First-principles data

Ge(100)-(2×1):H,OH with one of each on every dimer and all OH along the same edge of the row, surface O atom (bonded to Ge, and to Si of the adsorbate; 0.1 Å above the adsorbate-free surface's top heavy atom) beside the adsorbed product of the step O-H* + SiH2Cl2 → O-SiH2Cl* + HCl, coverage 0.78 per nm²; r²SCAN+rVV10 (remark: the product may have lower forms); bond length O-Ge: 1.81 Å; bond length O-Si (to the adsorbate): 1.61 Å